With MACE-MPA-0 (machine-learned potential), we obtain for Ti3MoRu2 (P-3m1) a bulk modulus B of 205 GPa. Calculations on tetragonal Zr3Ni4 (I4/mmm) with MACE-MPA-0 (machine-learned potential) yield a bulk modulus B of 111 GPa. With GGA-PBEsol, we obtain for tetragonal Nb2MnAu9 (P4/mmm) a bulk modulus B of 163 GPa. With MACE-MPA-0 (machine-learned potential), we obtain for monoclinic Ba2InSnAs (P21/m) a bulk modulus B of 27 GPa. Calculations on monoclinic Cu2SiSe3 (Cc) with r²SCAN yield a bulk modulus B of 72 GPa. Calculations on SrCa4Ag5 (P4/mmm) with r²SCAN yield a bulk modulus B of 38 GPa. Calculations on trigonal Hf2Sn2S7Se (P3m1) with rVV10 yield a bulk modulus B of 37 GPa. With rev-vdW-DF2, we obtain for Sr2TeI2 (R-3m) a bulk modulus B of 17 GPa. With MACE-MPA-0 (machine-learned potential), we obtain for monoclinic Sc2CrMnCSi2 (Cm) (Cm site ordering, fraction of unlike pairs = 33%) a bulk modulus B of 125 GPa. Calculations on rhombohedral RbCoS2 (R-3m) with GGA-PBEsol yield a bulk modulus B of 74 GPa. With MACE-MPA-0 (machine-learned potential), we obtain for hexagonal HfAuGa (P-62m) (with the lattice vectors of HfRhGa) a bulk modulus B of 228 GPa. With MACE-MPA-0 (machine-learned potential), we obtain for orthorhombic Au6Mn5 (Immm) (remark: not the ground state) a bulk modulus B of 101 GPa. With SevenNet-l3i5 (machine-learned potential), we obtain for monoclinic Sr2CuAuO4 (C2/m) a bulk modulus B of 79 GPa. With GGA-PBEsol, we obtain for orthorhombic CrCo2 (Pnma) (with the lattice vectors of CrRh2) (remark: doubtful: the cells may be in different spin or electronic states, so their differences needn't come from the stated change) a bulk modulus B of 14 GPa. With GGA-PBEsol, we obtain for tetragonal Y4CGe2 (I4/mmm) a bulk modulus B of 81 GPa. Calculations on monoclinic XeC2O4F2 (C2/m) with rVV10 yield a bulk modulus B of 12 GPa.